Calculated properties

At the r2SCAN+D3(BJ) level, a Pb-on-In substitution (site 1 of 5) in triclinic In5Ga3Te2Se6 in P1, no. 1 (1-in-10 replacement) shows an energy of substitution of 1.44 eV.